{"formula": "Co3Al2NiPt4", "sg": "Amm2, orthorhombic", "xc": "r²SCAN+rVV10", "remark": "doubtful: the cell and its end members may not have kept one structure", "mixing energy relative to Pt4NiAl5 and Pt4NiCo5 in the Cmmm structure [meV/atom]": -42.16}